DFT results

We ran PET-OMAD-S (machine-learned potential) on the (001) surface of WMo2Si6 (space group C222) (13.2 Å film) and found that its surface formation energy is 1.8 J m-2.

When the (010) face of orthorhombic TiSi$_{2}$ (space group Immm) (15.4 Å film) is calculated with PBE, the surface formation energy is 1.8 J m-2.

When the (10$\bar{1}$0) face of NiAs-type MoN (space group P6$_{3}$/mmc) (10.0 Å film) is calculated with PBEsol, the surface formation energy is 1.7 J m-2.

When the (110) surface of chalcopyrite AgGaS2 (space group I-42d) (4.1 Å film) is calculated with PBE, the surface formation energy is 0.3 J m-2.

When the (010) face of monoclinic FeNiB$_{2}$ (space group P2$_{1}$/m) (6.0 Å film) is calculated with PBEsol (remark: doubtful), the surface formation energy is 3.3 J m-2.

We ran PBE on the (001) face of orthorhombic perovskite SrZrO$_{3}$ (space group Pnma) (5.8 Å film) (remark: doubtful: it includes the strain energy of another functional's geometry) and found that its surface formation energy is 1.1 J m-2.

We ran PBE on the (11-20) surface of SnSi3C2Ge2 (space group P3m1) (3.6 Å film) and found that its surface formation energy is 0.5 J m-2.

We ran PET-MAD-S 1.6 (machine-learned potential) on the (11-20) surface of Hf2Ti2CN3 (space group R-3m) (6.3 Å film) and found that its surface formation energy is 3.2 J m-2.

We ran PBEsol on the (110) face of orthorhombic WMoGe$_{4}$ (space group Cmme) (8.1 Å film) and found that its surface formation energy is 2.0 J m-2.

When the (0001) face of hexagonal KMo$_{3}$S$_{3}$ (space group P6$_{3}$/m) (8.8 Å film) is calculated with LDA, the surface formation energy is 1.3 J m-2.

When the (010) face of MnP-type PdSi (6.9 Å film) is calculated with r2SCAN (remark: doubtful: it includes the strain energy of another functional's geometry), the surface formation energy is 1.5 J m-2.

We ran MACE-MPA-0 (machine-learned potential) on the (110) face of cubic TiCo (space group Pm$\bar{3}$m) (10.4 Å film) and found that its surface formation energy is 1.8 J m-2.

When the (0001) surface of C40 NbSi2 (space group P6222) (10.9 Å film) is calculated with r2SCAN, the surface formation energy is 2.4 J m-2.

When the (100) face of rutile TiO$_{2}$ (9.2 Å film) is calculated with SevenNet-l3i5 (machine-learned potential), the surface formation energy is 0.6 J m-2. When TiO2 (rutile, P42/mnm) is measured, the mean surface energy is 2.2 J/m² (anhydrous surface).

We ran PBEsol on the (001) surface of Ru2Pt (space group Immm) (4.1 Å film) and found that its surface formation energy is 3.4 J m-2.

When the (001) face of monoclinic NiFe (space group C2/m) (12.8 Å film) is calculated with PBEsol, the surface formation energy is 2.8 J m-2.